Calculated properties

* an isolated pair of neutral Re and Bi atoms, lowest electronic state found, head-on collision, by centre-of-mass energy: scalar-relativistic MP2 (remark: not checked against measurements) distance of closest approach at 300 eV 1.048 Å
* Ruddlesden-Popper Ba2HfO4, stress-free, space group I4/mmm, the ideal Ruddlesden-Popper cell's axes a ≤ b: LDA (remark: the same calculation in r2SCAN+rVV10 missed its lab check) polar soft-mode frequency ωSM along a 98 cm⁻¹, frequency of the soft mode polarized along b 98 cm⁻¹, soft-mode frequency ωs in the c direction 145 cm⁻¹, soft-mode fraction of the ionic dielectric constant along a 0.62, soft-mode dielectric strength normalised to the sum over all polar phonons (E ∥ b) 0.62, c-axis soft-mode contribution normalized to the c-axis ionic dielectric constant 0.34
* clean (110)-oriented InAs surface, reaction Si (adatom) + In (top layer) → Si (top layer) + In (adatom) (an adatom's exchange into the top layer), surface supercell of 1.57 nm²: rev-vdW-DF2//r2SCAN+rVV10 (remark: not checked against measurements) energy of the products relative to the reactants -1.29 eV
* 4H-silicon carbide, substitutional Cd on the Si site, substitutional site 2b, coordination number 4 with C ligands, mean bond length at the site 1.89 Å: DD-RSH-CAM highest stable charge state 1 e, lowest stable charge state q -2 e
* layered hexagonal (held flat) AlN with Lu on 8.33% of the cation sites, clamped to the wurtzite phase's (0001) plane at +3% biaxial strain, one quasi-random Al44Lu4N48 cell: r²SCAN (remark: not checked against measurements) unit-cell parameter a 3.255 Å, c lattice parameter 4.336 Å
* TiO2(110) (rutile, initially clean) + 3.5 HF(ads) per nm², cell area 1.15 nm²: r2SCAN+rVV10 (remark: a rebuilt layer, which a real surface needn't reach; sensitive to the slab's thickness) Bader charge state (average net charge) of newly added F attached to 2 Ti -0.72 e, mean F-Ti bond length for added F bonded to 2 Ti 1.989 Å
* aqueous [Sb(C3H2O4)(OH)(H2O)] complex, seesaw, singlet, ligand bound by 2 carboxyl O; ligand, in any protonation state: malonate: ωB97M-V/SMD//B3LYP-D4 with no outer waters HOMO energy level (E_HOMO) -10.308 eV, E(LUMO) (may correspond to a diffuse state) 0.584 eV, solvation energy ΔE_solv in implicit solvent -174.9 kJ mol⁻¹, total dipole μ_tot 16.50 D
* F_i in an m-HfO2(001) stack with Ti3AlC(001) electrodes on both sides, in the electrode, 4.1 Å from interface 1, 7.5×10¹³ cm⁻²: HSE06 (remark: one site in one model; run without spin; only its sign was checked against measurements) shift of the metal/oxide barrier for electrons (positive toward higher effective work function) -0.01 eV
* amorphous SiO2 after drying, with 1.4 free OH/nm² and exposed, strained Si centers, C atom (in CO; bonded to O, and to O and Si of the surface) of reacted CO (inserted into a surface Si-O bond), surface concentration Γ = 0.69 nm⁻²: PBEsol ΔSCF on r2SCAN+rVV10 geometries (remark: not checked against measurements; one small patch, and a learned potential made the glass; the surface is metastable, as it has a lower form; other products may be lower; less sure, as electrons probably drifted into a level that the hole pulls down) chemical shift ΔEb of the carbon 1s binding energy relative to carbon bonded to oxygen in CO vapour -2.05 eV
* gaseous ZrF2(OH)2, name: difluorodihydroxozirconium: PBE0-D3(BJ)//ωB97X-D3(BJ) (remark: not checked against measurements; the ion is at best metastable) VDE (anion) 1.23 eV
* asymmetric 46.4° grain boundary (12 -11 5)/(16 -3 -5) (Σ29) in fcc Al: RPBE (remark: not checked against measurements; a lower structure may exist; sensitive to the k-points) grain boundary energy (γgb) 0.47 J m⁻²
* isolated system of one neutral lithium atom and one neutral silicon atom, lowest-lying state found, measured from the free-atom dissociation limit: scalar-relativistic PBE0 (remark: not checked against measurements) interatomic potential at 1.2 Å 8.352 eV, interatomic potential at 1.3 Å 6.023 eV, interatomic potential at 1.4 Å 4.280 eV, interatomic potential at 1.5 Å 2.577 eV, interatomic potential at 1.6 Å 1.217 eV, interatomic potential at 1.8 Å -0.535 eV